DFT results

optB88-vdW//rev-vdW-DF2 run on reaction SiH(CH3)3* → Si(CH3)3* + H* on Ru(0001) precovered with 1.3 hfac per nm², 1.59 nm² cell, hfac: hexafluoroacetylacetonate (remark: the same calculation in rev-vdW-DF2 missed its lab check on clean surfaces' barriers; no saddle was found on the path; the clean surface's value is doubtful; the clean surface's cell may differ in width) finished: coverage-induced shift of the proposed path's energy maximum (vs. clean surface, gas-phase reference) = -1.02 eV